Calculated properties

r²SCAN gives a 2D sheet of MoSeTe (Pmn2₁) (number of layers: 1) (remark: doubtful) an E_vac − E_VBM of 5.12 eV.
LDA gives the (100) surface of GeSc2Te4 (I-4m2) (5.8 Å film) an E_vac − E_VBM of 5.15 eV.